Calculated properties

Task: estimate the r2SCAN+U result for FeVO4 (#109).
Answer: maximum altermagnetic splitting ΔE_max 0.62 eV, mean altermagnetic spin-splitting energy ⟨ΔE⟩ 0.108 eV and energy by which the lowest altermagnetic ordering is favored over its best non-AM competitor 8.5 meV per magnetic atom

Task: estimate the r²SCAN result for SrCoN (#63).
Answer: maximum altermagnetic splitting ΔE_max 0.13 eV, mean altermagnetic spin-splitting energy ⟨ΔE⟩ 0.013 eV and energy by which the lowest altermagnetic ordering is favored over its best non-AM competitor 8.5 meV per magnetic atom